Simulation summary

SiMe2Cl2 adsorbed on amorphous SiO2 with 4.1 OH per nm² (not dissociated, surface concentration 0.69E14 cm-2) was studied in RPBE-D3//r²SCAN+rVV10 (remark: the same calculation in r2SCAN+rVV10 missed its lab check; one small patch, and a learned potential made the glass; the surface is metastable, as it has a lower form), where its adsorption energy (negative if bound) equals -0.80 eV.